## Cs₃NiO₂(SeO₃) [P-1, triclinic]
r²SCAN+U results
net magnetic moment μ: 0.00 μB per atom

## LiLaO₂ (lithium lanthanum oxide) [I4₁/amd, tetragonal]
r²SCAN+rVV10 results
net magnetic moment μ: 0.00 μB per atom

## Gd₂MgSi₂ (gadolinium magnesium silicide) [P4/mbm, tetragonal]
PBE results
net magnetic moment μ: 0.00 μB per atom

## lithium thiogallate [Pna2₁, orthorhombic], gap: G0W0, wavelength: 589, thickness: 500
r²SCAN+rVV10 with independent particles and G0W0's gap results
polarization anisotropy of the absorption onset: 0.18 eV
abs. coeff. (589 nm): 0.00 per μm
high-frequency dielectric constant ε∞ in the independent-particle approximation: 4.38
Vd: 27.4

## Li₂CuCrO₄ (lithium copper chromium oxide) [Imma, orthorhombic]
r²SCAN results
maximum magnetic moment on an individual atom: 2.26 μ_B
Js: 0.17 T
unsigned degree of spin polarisation at EF: 100 %
ferromagnetic stabilization energy relative to the lowest competing magnetic order: -140 meV per magnetic atom

## AgReN₂ (silver rhenium nitride) [P6₃/mmc, hexagonal]
r²SCAN results
ΔEf: -0.05 eV/atom

## Ti3Rh [Fm-3m]
PBE results
density: 6.50 g/cc
decomposition energy (negative if stable): 102 meV atom⁻¹
atomization energy per atom: 5.76 eV/atom
density of states at the Fermi level: 0.99 per eV per atom

## P8S19 [R3]
r²SCAN+D4 results
ΔEf: -0.21 eV/atom

## CsMn2Sb2 [Pmmn]
r²SCAN results
maximum magnetic moment on an individual atom: 4.09 μ_B
Js: 0.00 T
unsigned degree of spin polarisation at EF: 0.0 %
ferromagnetic stabilization energy relative to the lowest competing magnetic order: -65 meV per magnetic atom

## CrAt₃ [R-3, rhombohedral]
r²SCAN+rVV10 fit to orders, mean field results
MFA Curie temperature from a fit to different magnetic orderings: 170 K

## Cr3FeB2 [F222]
r²SCAN results
maximum magnetic moment on an individual atom: 2.28 μ_B
Js: 0.48 T
unsigned degree of spin polarisation at EF: 23 %
ferromagnetic stabilization energy relative to the lowest competing magnetic order: -1 meV per magnetic atom

## CaBiF₇ (calcium bismuth fluoride) [P2₁, monoclinic]
r²SCAN results
ΔEf: -2.74 eV/atom